| formula | case | theory | remark | result |
|---|---|---|---|---|
| GaN(0001)/NiZn interface | - | r2SCAN | - | interface energy 1.42 J/m² |
| NbRh3 on c-BN(001) | - | r2SCAN | - | interface energy 4.16 J/m² |
| GaAs/In0.375Ga0.625As0.5P0.5 interface, (001) orientation, at the in-plane lattice constant of GaAs | - | HSE06+SOC | - | electron barrier from the first layer into the second -0.028 eV; hole barrier from the first layer into the second 0.144 eV; calculated first layer's gap 1.304 eV; calculated second layer's gap 1.420 eV |
| 4H-SiC(0001)/RhTe interface | - | r2SCAN with HSE06 band edges | this method failed its lab check | electron barrier 0.66 eV; hole barrier 2.48 eV |
| Ga in place of Si at the interface of WSi2(110) on Si(111) | 1.95×10¹⁴ per cm² | r2SCAN | a nearly equal site gives another shift; the contact is strongly strained; an idealized interface; this method failed its lab check | segregation energy (from the interior of Si) -0.76 eV; segregation energy (from the interior of WSi2) -0.70 eV; partition energy (inside WSi2 less inside Si) -0.07 eV |
| P21212 Pd7Se4(010) on Fdd2 PtF4(110) | - | r2SCAN+rVV10 | - | shortest distance across 2.19 Å; interface dipole -2.54 eV |
| I4/m CsAgO(110) on R-3m CaCN2(11-20) | - | r2SCAN+rVV10 | - | work of separation 0.78 J/m²; shortest distance across 2.31 Å; interface dipole -1.90 eV |
| In(101) in contact with CaZrO3(001) | - | r2SCAN+rVV10 | - | spacing 2.33 Å |
| tetragonal ZrO2(101)/orthorhombic Al2TiO5(010) | - | r2SCAN+rVV10 with HSE06 band edges | - | valence offset (film less substrate) -0.01 eV; conduction offset (film less substrate) 0.96 eV |
| Fm-3m Rh2P(110) on Pnnm InS(100) | - | r2SCAN+rVV10 with HSE06 band edges | this method failed a lab check: a barrier's change between two metals on one substrate | electron barrier 0.45 eV; hole barrier 1.44 eV |
| monolayer PdS2 in contact with CoSi2(110) | - | r2SCAN+rVV10 with HSE06 band edges | the sheet didn't stay whole; this method failed a lab check: a barrier's change between two contacts, against spectra | electron barrier 0.854 eV; hole barrier 1.383 eV |
| TiSi2(010) (Cmcm)/cubic MgAl2O4(100) | - | r2SCAN+rVV10 with HSE06 band edges | this method failed a lab check: a barrier's change between two metals on one substrate | electron barrier 2.53 eV; hole barrier 4.74 eV |
| AlGaN2(10-10)/Ni3Sn4 interface | - | r2SCAN with HSE06 band edges | this method failed its lab check | electron barrier 2.04 eV; hole barrier 2.14 eV |
| Im-3m Fe(100) on I4/mmm Ba3In2O6(001) | - | r2SCAN+rVV10 | this method failed a lab check: work of separation | work of separation 1.47 J/m² |
| crystalline Zr3VN4/a-ZrO2 stack | - | r2SCAN | a learned potential made the glass | work function of the parted electrode 2.512 eV; unrelaxed work of separation 2.613 J/m² |
| monoclinic AlGa3N4(010) [wurtzite (11-20)] covered by monoclinic InGa3N4(010) [wurtzite (11-20)] | - | r2SCAN+rVV10 | - | work of separation 4.41 J/m²; shortest distance across 1.85 Å; interface dipole -0.19 eV |